Simulation summary

1. Sc2C (P-3m1, no. 164), +0.5% isotropic strain within the (0001) plane: WC lowest optical phonon at the zone centre (negative if imaginary) 209.3 cm⁻¹
2. CsIF6 (R-3, no. 148), (10-10) plane strained biaxially by +2%, remaining dimensions unchanged: r²SCAN lowest optical phonon at the zone centre (negative if imaginary) -82.01 cm⁻¹, mean electronic relative permittivity 2.278, long-wavelength refractive index (mean over directions) 1.509
3. ordered ZnS0.25Se0.25Te0.5 (R3m, no. 160): Stillinger-Weber (force field) lowest optical phonon at the zone centre (negative if imaginary) 48.80 cm⁻¹
4. CsNaH4N2 (Pm): r²SCAN lowest optical phonon at the zone centre (negative if imaginary) -312.0 cm⁻¹, mean electronic relative permittivity 2.464, long-wavelength refractive index (mean over directions) 1.570
5. SnTaNbO6 (Cm), +0.5% biaxial strain in the (001) plane: HSE06 lowest optical phonon at the zone centre (negative if imaginary) -68.41 cm⁻¹
6. laitakarite (Bi4Se3) (R-3m), -1.5% uniaxial strain along [1-100]: r2SCAN+D3(BJ) lowest optical phonon at the zone centre (negative if imaginary) 23.06 cm⁻¹
7. BaThF6 (Fm-3m, no. 225): PBEsol lowest optical phonon at the zone centre (negative if imaginary) 30.94 cm⁻¹, mean electronic relative permittivity 1.873, long-wavelength refractive index (mean over directions) 1.369, birefringence (extraordinary less ordinary index) 0.000
8. CsNaLiTaS4 (I-4, no. 82), 2 GPa: PBEsol lowest optical phonon at the zone centre (negative if imaginary) 50.11 cm⁻¹, mean electronic relative permittivity 4.500, long-wavelength refractive index (mean over directions) 2.121, birefringence (extraordinary less ordinary index) 0.047